Computed values

At the r2SCAN+rVV10 on rescaled r2SCAN geometries level, Pᵢ diffusion in tantalum nitride in P-62m (stable configuration: substitutional P on the N sublattice plus the ejected N atom) (remark: not checked against measurements; the small cell strains the interstitial, raising its energy; the small cell strains the saddle, raising its energy; a lower path may have been missed) shows an activation energy for migration along [001] neglecting zero-point energy of 4.82 eV and a diffusion barrier along [001] with r2SCAN zero-point correction of 4.80 eV.